According to HSE06, tetragonal TiSn2 [I4/mcm, tetragonal] has a N(E) within ~0.4 eV of EF of 0.413 states/eV per atom and a maximum phonon frequency at Γ (simulation cell) of 294.6 cm⁻¹.